Calculated properties

Compound	Symmetry	Functional	Remark	Bulk over shear modulus	Longitudinal sound speed [km/s]	Transverse sound speed [km/s]	Mean sound speed [km/s]	Debye temperature [K]	Minimum lattice thermal conductivity [W/(m K)]
ThBC	P4122	r2SCAN meta-GGA	metallic, and in good metals electrons carry most of the heat	1.74	5.04	2.88	3.20	384	0.98